Simulation summary

| Formula | Space group | System | Method | Remark | Result | lab value |
|---|---|---|---|---|---|---|
| PbCsF3 | R3m, rhombohedral | - | HSE06 hybrid DFT | - | calculated minimum vertical gap between the valence and conduction bands 4.36 eV | - |
| TaI2Br3 | Pmmn | - | rev-vdW-DF2 | - | formation energy from the elements -0.66 eV per atom | - |
| Ta4In9F24 | P-1, triclinic | wavelength: 633, thickness: 10 | r²SCAN+rVV10 | - | 633 nm reflectivity contrast between light polarizations 23 points | - |
| ZrBO3F | P21/m, monoclinic | - | HSE06 hybrid DFT | - | net magnetization 0.00 μB/atom | - |
| ScCdRbTe3 | Cmcm, orthorhombic | - | r2SCAN meta-GGA | - | formation energy from the elements -1.15 eV per atom | - |
| TiK2O2F2 | Fmm2, orthorhombic | - | r²SCAN+rVV10 | - | average volume per atom 14.3 Å³ per atom | - |
| CdTm2Ge2 | P4/mbm, tetragonal | - | r2SCAN meta-GGA | 4f moments left out | net magnetization 0.00 μB/atom | - |
| LiSi8 | P-6m2, hexagonal | - | PBEsol, harmonic | - | lowest Γ-point optical phonon frequency (PBEsol, negative if imaginary) 92 cm^-1; highest Γ-point phonon frequency without LO-TO splitting (PBEsol) 479 cm^-1; min ωph(q) over cell-doubling q (PBEsol, < 0 if imaginary) 21 cm^-1; PBEsol frequency of the most unstable phonon mode (negative, or 0 if no mode is unstable) 0 cm^-1; upper edge of the PBEsol phonon spectrum 479 cm^-1; mean vibrational frequency calculated with the PBEsol functional 298 cm^-1 | - |
| RbRhAs | P4/nmm | - | r²SCAN+rVV10 | - | calculated energy band gap 0.00 eV | - |
| BiMn2Sb | P-6m2, hexagonal | - | DFT (PBEsol) | - | mean current spin polarization ⟨P⟩ (e-ph scattering only) 47 %; maximum spin polarization of the phonon-limited current over all directions 82 %; unsigned mean current spin polarisation with phonon scattering alone 47 %; phonon-limited electrical resistivity at room temperature in the lowest-resistivity direction 16.02 μΩ·cm | - |
| IrSc3C4 | Immm, orthorhombic | - | r2SCAN meta-GGA | - | highest Γ-point phonon frequency without LO–TO splitting 1089 cm^-1; lowest optical phonon frequency 177 cm^-1; root mean square phonon frequency ω_rms 470 cm^-1 | - |
| Ba3Rb3SbAs2 | P-62m, hexagonal | - | r²SCAN+rVV10 | - | net magnetization 0.00 μB/atom | - |
| BaI2 | Pmn21, orthorhombic | - | at 0 K, r²SCAN+rVV10 | - | largest clamped electro-optic coefficient 4.39 pm/V; clamped (n³r)_max 28.5 pm/V; max. n³r^S/ε (ε parallel to the field) 4.33 pm/V | - |
| MoNiLi3O5 | P-1, triclinic | - | harmonic phonons (r²SCAN, with PBEsol+U's Born charges) | - | softest optical mode frequency at the Γ point (r2SCAN, negative for an unstable mode) 146 cm^-1; r2SCAN frequency of the highest-lying Γ phonon before the LO-TO correction 724 cm^-1; lowest cell-doubling phonon frequency (r2SCAN, negative if imaginary) 74 cm^-1; wavenumber of the largest imaginary mode at the r²SCAN level (written as negative, 0 if absent) 0 cm^-1; maximum phonon energy ħω_max (r²SCAN) 765 cm^-1; first moment of the normalized r2SCAN phonon density of states 369 cm^-1 | - |
| InTi3H | P63/mmc, hexagonal | - | DFT (PBEsol) | - | average volume per atom 14.1 Å³ per atom | - |
| TaO2Br | Cmcm, orthorhombic | - | r²SCAN+rVV10 | - | E_compound − E_competing phases -15 meV atom⁻¹ | - |
| CoLi3F5 | P3, trigonal | - | HSE06 hybrid DFT | - | maximum local magnetic moment 2.65 Bohr magnetons; μ_0M_s 0.14 T | - |
| SbBr2 | I4/mcm | - | r²SCAN+rVV10 | - | density ρ 5.11 g/cm3; E_compound − E_competing phases 128 meV atom⁻¹; atomisation energy per atom 2.38 eV per atom; DOS at EF 0.08 per eV per atom | - |
| LiLaO3H2 | P21/m, monoclinic | - | HSE06 hybrid DFT | without LO-TO splitting | highest phonon wavenumber at q = 0 (without LO–TO splitting) 3913 cm^-1 | - |
| SnSe | Pmn21, orthorhombic | - | HSE06 hybrid DFT | - | calculated minimum vertical gap between the valence and conduction bands 1.17 eV | SnSe (orthorhombic, Pnma): smallest direct gap 1.2 eV (300 K) |
| delafossite ScAgO2 | - | - | HSE06 hybrid DFT | - | net magnetization 0.00 μB/atom | - |
| Cd2CaLi6O6 | R-3, rhombohedral | - | r2SCAN meta-GGA | - | conduction-band density of states effective mass 0.48 m₀; effective electron mass mn* in the direction of lowest mass 0.48 m₀; electron effective mass in the heaviest direction 0.52 m₀; splitting between the lowest and next conduction bands at the conduction band minimum 3.47 eV; hole DOS mass 8.88 m₀; smallest principal effective mass of holes 2.10 m₀ | - |
| Li2PrBr3 | R3m | - | r²SCAN+rVV10 | - | average volume per atom 22.7 Å³ per atom | - |
| Hg2CaBa2 | I4/mmm, tetragonal | - | r²SCAN, for the best-conducting or the mean polarisation | - | lowest plasmon energy (best-conducting or mean polarization) 6.84 eV | - |